First-principles data

wurtzite gallium nitride, Ag-on-Ga substitution, charge +1, spin 3/2, about C3v symmetry, nucleus: Ga with 4 N at 1.94 to 1.95 Å, 3.23 Å from the atom with the most spin, mean of 3 alike by DD-PBE0 on HSE06 geometries (remark: the isotropic part lacks core polarization) -> isotropic hyperfine parameter a(⁶⁹Ga) -21.3 MHz, dipolar hyperfine coupling T(⁶⁹Ga) (A∥ = A_iso + 2T) 0.73 MHz
zinc-blende GaP [F-43m], Sn on P's site, charge 0, spin 1/2, about C1 symmetry, nucleus: Ga with 3 P at 2.33 to 2.34 Å and 1 Sn at 2.66 Å, 2.66 Å from the atom with the most spin by HSE06 (remark: the isotropic part lacks core polarization) -> isotropic hyperfine parameter a(⁶⁹Ga) 104 MHz, dipolar hyperfine coupling T(⁶⁹Ga) (A∥ = A_iso + 2T) 61.4 MHz
β-gallium oxide, Ge-on-Ga substitution adjacent to a Zn-on-Ga substitution, charge +1, spin 1/2, on the Ga site with 4 O at a mean 1.84 Å and the Ga site with 4 O at a mean 1.84 Å, about C1 symmetry, nucleus: Ga with 4 O at 1.83 to 1.87 Å, 3.27 Å from the atom with the most spin by HSE06 (remark: the isotropic part lacks core polarization) -> isotropic hyperfine parameter a(⁶⁹Ga) -27.7 MHz, dipolar hyperfine coupling T(⁶⁹Ga) (A∥ = A_iso + 2T) 0.49 MHz